First-principles data

initially bare monoclinic HfO2(-111), after adsorbing 1.5 HF per nm², 1.31 nm² cell; r2SCAN+rVV10 (remark: from a provisional projection); mean ICOHP of the intact back bonds to Hf before the modification (surface O bonded to 1 H of the added atoms) -7.00 eV; mean ICOHP of the intact back bonds to Hf after the modification (surface O bonded to 1 H of the added atoms) -4.23 eV